DFT (PBEsol) gives Cd2ZnMgTe4 (Pmm2) (1:1 superlattice) a mean separation ⟨d⟩ between magnesium and its 4 closest neighbors of 2.784 angstrom. r2SCAN meta-GGA gives In2MgZnSi2N6 (P1) (2 + 2 superlattice) a mean separation ⟨d⟩ between magnesium and its 4 closest neighbors of 2.079 angstrom. DFT (PBEsol) gives ZnMgSe2 (Pmc21) (1:1 superlattice) a mean separation ⟨d⟩ between magnesium and its 4 closest neighbors of 2.562 angstrom.